ZnCdSe<sub>2</sub> [P6<sub>3</sub>mc], ε<sub>biax</sub> = -3% in the (0001) plane by Stillinger-Weber (force field) => lowest optical phonon frequency at Γ (imaginary shown as negative) 46.49 1/cm